DFT results

Formula & Symmetry & Theory & Hole effective mass (harmonic mean over directions) [mₑ] \\
\hline
Mg2PbSiAs4 & I-4 & LDA & 0.175 \\